DFT results

AlCoNb (Cmcm), (001) surface by RPBE (remark: on the Nb side of (001), next to Al and Nb) => RPBE energy barrier for N2 dissociation from the molecularly adsorbed state 0.66 eV
NiAs-type MgTe (P63/mmc) by r2SCAN+rVV10 => calculated band gap 1.3 eV [experiment: MgTe (zincblende, F-43m): band gap = 3.4 eV (direct, low temperature)]
Cu2GaAlSe2S2 (C2) by DFT-r2SCAN => compression modulus 78 GPa
Ag2CsTe2 (Pnma) by DFT-r2SCAN => mass density 6.21 g cm⁻³, energy above the lowest-energy combination of other phases 58 meV/atom, DOS(EF) 0.59 per eV per atom
W4GaMg2CuO16 (P2/c) by DFT-HSE06 => magnetization M 0.0 μB per atom
PdSr3O4 (P2/m) by evGW0 from r2SCAN => minimum direct band gap (evGW0) 2.50 eV
SnHgAg2Te4 (I-4) by r2SCAN+rVV10 (remark: without spin-orbit coupling) => calculated band gap 0.1 eV
GeS (germanium monosulfide) (Ama2) by r2SCAN+rVV10 => mass density 4.02 g cm⁻³, energy above the lowest-energy combination of other phases 43 meV/atom, atomization energy per atom 3.83 eV/atom [experiment: GeS (Pnma): cohesive energy = 715 kJ/mol (heats of formation); GeS (amorphous): density = 3.31 g/cm³]
Zr7Lu8N6 (R3m) by DFT-r2SCAN (remark: the magnetic order is undecided) => magnetization M 0.0 μB per atom
SnCuBaKSe4 (I222), neutral vacant copper site, Cu-rich growth conditions by DFT-r2SCAN => E_form 0.2 eV
HfBaP2 (I-42d) by DFT-r2SCAN => magnetization M 0.0 μB per atom
Al4La3SrO12 (Im-3m) by DFT-r2SCAN => ΔHf -3.4 eV/atom
Zn3Ag2SiO6 (P31m) by DFT-HSE06 => calculated Eg (direct) 1.86 eV, calculated Eg (with SOC) 1.46 eV, mass density 5.77 g cm⁻³, energy above the lowest-energy combination of other phases 89 meV/atom
Ag2CuPt3 (P-3m1), (01-12) surface by r2SCAN+rVV10 => work function Φ 5.1 eV
Mo3GaTe3 (P-3) by r2SCAN+rVV10 => mass density 7.29 g cm⁻³, energy above the lowest-energy combination of other phases 85 meV/atom, atomization energy per atom 4.28 eV/atom
TcMn15N16 (Im-3m) by DFT-r2SCAN => mass density 6.43 g cm⁻³, energy above the lowest-energy combination of other phases 28 meV/atom, atomization energy per atom 4.64 eV/atom, DOS(EF) 0.30 per eV per atom
In5P18 (P3m1) by r2SCAN+rVV10 => ΔHf 0.0 eV/atom
V2MnS3 (Immm), neutral vacant manganese site by DFT-r2SCAN => change in total cell magnetization due to one vacancy 5 Bohr magnetons
SnGa3Ag4Sc8 (Pm-3m), (100) surface by DFT-r2SCAN => surface formation energy 1.6 J/m²
ordered Sn0.1Ge0.9 (I-4m2) by r2SCAN+rVV10 => modulus of rigidity 50 GPa, E 120 GPa
CdGeO3 ilmenite (R-3) by DFT-HSE06 => ΔHf -1.5 eV/atom
In2Ru3Zr2 (I4/mmm), (001) surface by DFT-r2SCAN => surface formation energy 0.6 J/m²
Fe3Co2B3 (I-42m), (102) surface by DFT-r2SCAN => work function Φ 4.8 eV
Sn4AgCs3 (P-4m2) by r2SCAN+rVV10 => surface energy weighted by Wulff facet area fractions 0.28 J/m², Wulff area fraction of the main facet family 44 %, flatness of the equilibrium crystal habit 1, elongation of the Wulff shape 1.85, formation energy at a particle size of 5 nm -0.211 eV/atom